Simulation summary

bixbyite In2O3 (Ia-3), Er on In's site, C2-symmetric In site, charge +2, no free-carrier scattering, 1e20 defects/cm³ by r²SCAN + T-matrix and Boltzmann transport (remark: this method missed its lab check on dopants that give free carriers; the defect's scattering is probably a little low) → lattice thermal conductivity at 300 K (with only the defect's force-constant change) 11.3 W/(m K)
monoclinic ZrO2 (P21/c), H incorporated on the O sublattice (HO), threefold-coordinated O site, -1 charge state, free-carrier scattering neglected, defect concentration 1×10²⁰ cm⁻³, directionally averaged by PBEsol (partly with r²SCAN force constants) + T-matrix and Boltzmann transport (remark: the same calculation in r2SCAN missed its lab check on dopants that give free carriers; the change in the bonds probably reaches beyond the atoms calculated; the host's anharmonic force constants fit less well than usual; rough, as an atom is too loosely held to be harmonic; sensitive to a small gap between the defect's levels) → lattice thermal conductivity at 300 K (with only the defect's mass change) 10.7 W/(m K)
Si, substitutional Ni atom (NiSi), q = -1, 1 unpaired spin, defect density 1e20 cm⁻³, without phonon-carrier scattering by HSE06 (partly with r²SCAN force constants) + T-matrix and Boltzmann transport (remark: the same calculation in r2SCAN missed its lab check on dopants that give free carriers; leaves out scattering by the defect's spin or reorientation; rough, as its electronic state depends on the k-points) → lattice thermal conductivity at 300 K (with only the defect's mass change) 127 W/(m K), lattice thermal conductivity at 300 K (with only the defect's force-constant change) 39.2 W/(m K)
4H-SiC, As interstitial defect (As_i), 4H polytype, +5 charge state, defect concentration 1×10²⁰ cm⁻³, free-carrier scattering neglected by PBEsol (partly with r²SCAN force constants) + T-matrix and Boltzmann transport (remark: the same calculation in r2SCAN missed its lab check on dopants that give free carriers; the defect's scattering is probably a little low; from a small supercell, whose images affect the defect strongly) → lattice thermal conductivity at 300 K (perpendicular to c) 161 W/(m K), lattice thermal conductivity at 300 K (along c) 148 W/(m K)
α-Ga2O3 (R-3c), Ni incorporated on the Ga sublattice (NiGa), defect conc. 1E20/cm3, q = -1, 2 unpaired e⁻, excl. free-carrier scattering by r²SCAN + T-matrix and Boltzmann transport (remark: this method missed its lab check on dopants that give free carriers; the defect's scattering is probably a little low; leaves out scattering by the defect's spin or reorientation) → lattice thermal conductivity at 300 K (perpendicular to c) 15.8 W/(m K), lattice thermal conductivity at 300 K (along c) 16.7 W/(m K)
ZnInGaO4 (R3m), Er incorporated on the Zn sublattice (ErZn), modeled as ordered, q = +1 defects at 1E20/cm³, no phonon scattering by electrons or holes by HSE06 (partly with r²SCAN force constants) + T-matrix and Boltzmann transport (remark: the same calculation in r2SCAN missed its lab check on dopants that give free carriers; the defect's scattering is probably a little low; the real, disordered material conducts heat much less well) → lattice thermal conductivity at 300 K (along c) 13.9 W/(m K)
ZnSe, zinc monovacancy (V_Zn), defect charge -2, carrier-phonon scattering not included by r²SCAN + T-matrix and Boltzmann transport (remark: this method missed its lab check on dopants that give free carriers; the defect's scattering is probably a little low; a lower structure may have been missed; this charge state may not be the stable one) → lattice thermal conductivity at 300 K (1e17 defects/cm³) 18.2 W/(m K), lattice thermal conductivity at 300 K (1e18 defects/cm³) 18.0 W/(m K), lattice thermal conductivity at 300 K (1e19 defects/cm³) 16.6 W/(m K), lattice thermal conductivity at 300 K (1e20 defects/cm³) 11.3 W/(m K), lattice thermal conductivity at 300 K (1e21 defects/cm³) 4.75 W/(m K)
zinc-blende BP (F-43m), Cr on B's site, charge -1, no free-carrier scattering, 1e20 defects/cm³ by PBEsol (partly with r²SCAN force constants) + T-matrix and Boltzmann transport (remark: the same calculation in r2SCAN missed its lab check on dopants that give free carriers; from a small supercell, whose images affect the defect strongly) → lattice thermal conductivity at 300 K (free paths limited by boundaries to 20 nm) 25.0 W/(m K), lattice thermal conductivity at 300 K (free paths limited by boundaries to 100 nm) 52.8 W/(m K), lattice thermal conductivity at 300 K (free paths limited by boundaries to 1000 nm) 90.0 W/(m K)